First-principles data

Task: estimate the rev-vdW-DF2//r2SCAN+rVV10 result for initially unpassivated niobium (110) surface with bromine adsorbed to an areal density of 9.8 atoms/nm² (0.92 nm² cell) (remark: r2SCAN+rVV10 missed its lab check on level shifts).
Answer: surface work function 4.12 eV and ΔWF vs. unmodified surface -0.60 eV

Q: What does r2SCAN+rVV10 give for the band of the bend of CH bonded to two C and three Mo (mixed with the bend of CH bonded to two C and two Mo; bend of CH bonded to two C, Mo and Pt; the highest in wavenumber of 4 such; 4 modes per cell) at the reacting site after the step Pt(MeCp)Me3 → Pt(MeCp)Me2* + Me* on bare Mo(110) surface (1.1 nm² cell) (remark: such values missed their lab check in r2SCAN+rVV10; other bonds also changed, which the equation doesn't show; the product may have lower forms)?
A: The harmonic vibrational frequency of the band's lowest mode is 1126 cm-1 and the harmonic wave number of the uppermost mode in the band is 1194 cm-1.

Q: What does ωB97M-V//ωB97X-D3(BJ) give for gaseous MnCp(CO)(PF3) (name: carbonyl(cyclopentadienyl)(trifluorophosphine)manganese) (remark: a ground state's spin is unsure)?
A: The multiplicity of the electronic ground state is 3.

Q: What does harmonic transition-state theory on optB88-vdW//rev-vdW-DF2 give for the reaction Ru(C2H5)Cp(CO)2* → Ru(C2H4)Cp(CO)2* + H* on Ru(0001) precovered with 5.0 O per nm² (1.59 nm² cell) (remark: the same calculation in rev-vdW-DF2 missed its lab check on clean surfaces' barriers; may be too fast, as any rise to the separated fragments isn't counted)?
A: The log10 of the forward rate coefficient in s⁻¹ at 200 °C is 2.7, the log10 of the forward rate coefficient in s⁻¹ at 300 °C is 4.3 and the log10 of the forward rate coefficient in s⁻¹ at 400 °C is 5.4.

Q: What does PBE0-D3(BJ)/SMD//B3LYP-D4 give for Si–Si bond scission by HF<sub>2</sub>⁻ in water for the silicon model cluster Si(SiH<sub>3</sub>)F<sub>2</sub>–SiH<sub>3</sub> (6 further explicit waters, etchant at 1 mol/L, associative path) (remark: this method missed its lab check)?
A: The reactant-complex free energy at 25 °C, referenced to the free reactants is 25.0 kJ mol⁻¹, the G(TS1) − G(separated reactants) for Si–F formation at 25 °C is 34.0 kJ mol⁻¹, the Gibbs energy change from the separated reactants to the first intermediate (adduct) at 25 °C is 4.6 kJ mol⁻¹, the ΔG(TS2, Si–F formation + H transfer) vs. separated reactants at 25 °C is 41.3 kJ mol⁻¹, the ΔG of the second intermediate vs. separated reactants (adduct, 25 °C) is 17.2 kJ mol⁻¹ and the INT3 free energy at 25 °C referenced to infinitely separated reactants (after bond scission, with a new group on the reaction center) is 34.8 kJ mol⁻¹.

Q: What does HSE06 on r2SCAN geometries give for Be on Al's site at the Al core of the 90° Shockley partial in AlAs (space group F-43m) (Burgers vector 1/6⟨112⟩, line along ⟨110⟩, glide plane (111), core structure: glide set, with the double-period reconstruction, one defect per 16.1 Å of line) (remark: not checked against measurements)?
A: The equilibrium charge state q at the dislocation core for E<sub>F</sub> = E<sub>VBM</sub> + E<sub>g</sub>/2 is 1 e and the ground-state charge of the defect in bulk material away from the dislocation, E<sub>F</sub> at the middle of the band gap is -1 e.

Task: estimate the rev-vdW-DF2 result for SnSSe on GaSe with the Se plane at the interface (Se-Sn-S upward), AbbA BaC stacking (sites lettered from the bottom, anions in capitals, strained to a common lattice) (remark: not checked against measurements).
Answer: potential step ΔV (upper minus lower vacuum) -431.3 mV, interlayer shear mode (SM) frequency for rigid layers 14.3 cm-1 and ω<sub>LBM</sub> (rigid layers) 27.4 cm-1

Task: estimate the r2SCAN result for an O atom (of a hydroxyl; neighbours Ga at 1.87 Å (which has 4 O), Zn at 2.00 Å (4 O); H at 1.001 Å; 1.0 Å from the defect) at interstitial H (charge -1; as a hydroxyl; nearest metals Ga at 2.5 Å, Zn at 2.5 Å, In at 3.0 Å, In at 3.0 Å and Ga at 3.0 Å) in non-crystalline In–Ga–Zn oxide with [In]:[Ga]:[Zn] = 1:3:6 (remark: such values missed their lab check; a learned potential made the glass; it may ionize in a larger cell; metals trap two of the electrons, and in HSE06 such forms are almost never as stable as charge +1; the sign means little, as η is near 1).
Answer: C_Q(¹⁷O) -4.97 MHz and asymmetry parameter of the nuclear quadrupole interaction 0.98

Task: estimate the HISS result for a Si vacancy with added H near the interface of amorphous SiO2 on amorphous InGaZnO4 (1.8 Å into the amorphous SiO2 from interface 1) (remark: one site in one model; the passivant doesn't stay bonded at the defect; includes a wider rearrangement of the stack; its depth differs with its charge; the same calculation in HSE06 missed its lab check).
Answer: (+3/+1) charge transition level above the VBM of amorphous InGaZnO<sub>4</sub> 0.73 eV

Q: What does binary-encounter-Bethe (BEB) theory on G0W0 levels//ωB97X-D3(BJ) give for gaseous Cr(OH) (name: hydroxochromium) (remark: not checked against measurements)?
A: The electron collisional ionisation rate coefficient in a Maxwellian plasma with kT_e = 2 eV is 5e-16 m³/s, the electron collisional ionisation rate coefficient in a Maxwellian plasma with kT_e = 3 eV is 2.9e-15 m³/s, the electron collisional ionisation rate coefficient in a Maxwellian plasma with kT_e = 5 eV is 1.4e-14 m³/s and the electron collisional ionisation rate coefficient in a Maxwellian plasma with kT_e = 10 eV is 5.7e-14 m³/s.

Q: What does r2SCAN ΔSCF on HSE06 geometries give for a Ga atom (bonded to 4 O at 1.85 to 1.93 Å; 2.3 Å from the defect's centre; 1.1 Å into the amorphous InGa3Zn2O8 from the interface) at an O vacancy with added 2 H (charge +4; 0.4 Å into the amorphous Al2O3 from the interface) in a stack of amorphous InGa<sub>3</sub>Zn<sub>2</sub>O<sub>8</sub> capped with amorphous Al<sub>2</sub>O<sub>3</sub> (remark: atoms' shifts narrowly missed their lab check; one small model of the interface; includes a wider rearrangement of the stack; an unsure alignment; the passivant doesn't stay bonded at the defect)?
A: The Ga 2p core-electron binding energy shift (ΔCEBE), zeroed at the interior average of the amorphous InGa<sub>3</sub>Zn<sub>2</sub>O<sub>8</sub> film without the defect is 1.08 eV.

Q: What does HSE06 give for Y<sub>Zr</sub> in monoclinic zirconium dioxide (charge +1, spin 1, about C1 symmetry, nucleus: Zr with 7 O at 2.09 to 2.17 Å, 2.17 Å from the atom with the most spin) (remark: a lower, rearranged state exists; the isotropic part lacks core polarization)?
A: The ⁹¹Zr anisotropic hyperfine coupling constant b (A∥ = a + 2b) is 0.22 MHz.

Task: estimate the r2SCAN result for GaSb (F-43m) with C on 6.25% of the Sb sites (1.1×10²¹ cm⁻³) (periodic array of neutral dopants, at the undoped r2SCAN+rVV10 lattice, no spin-orbit coupling) (remark: not checked against measurements).
Answer: penetration of the Fermi level into the valence band 0.326 eV and Fermi level position below the conduction band minimum 0.380 eV

Task: estimate the r2SCAN result for the N<sub>O</sub>–Hf<sub>Ga</sub> center in beta-gallium(III) oxide (space group C2/m, #12) (in its lowest form at each charge) (remark: the pair may not be bound; not checked against measurements).
Answer: transition level ε(2+/+) measured from the VBM 0.28 eV, linear pressure coefficient of ε(+2/+1) − E<sub>VBM</sub> -5 meV/GPa and pressure coefficient of the (+2/+1) transition level relative to the conduction band, as depth below the CBM 50 meV/GPa

Q: What does r2SCAN on HSE06 geometries give for the Zn<sub>Ga</sub>–Al<sub>Ga</sub> center in α-gallium(III) nitride (charge 0, spin 1/2, about C1 symmetry, nucleus: Ga with 4 N at 1.95 Å, 5.04 Å from the atom with the most spin) (remark: the sign means little, as η is near 1)?
A: The ⁶⁹Ga quadrupole coupling constant is 1.53 MHz.

Task: estimate the r2SCAN result for an O atom (bonded to 1 In and 2 Zn; to 1 In and 3 Zn without the defect; 2.97 Å from the defect) at interstitial H (charge -1; as H on metal; nearest metals Zn at 1.6 Å, Zn at 1.7 Å, Zn at 2.0 Å, Zn at 2.6 Å and Zn at 3.4 Å) in amorphous In-Zn oxide (In:Zn = 1:3) (remark: such values missed their lab check; a learned potential made the glass; usually not the lowest form at this charge; the sign means little, as η is near 1).
Answer: C_Q(¹⁷O) -2.41 MHz and asymmetry parameter of the nuclear quadrupole interaction 0.92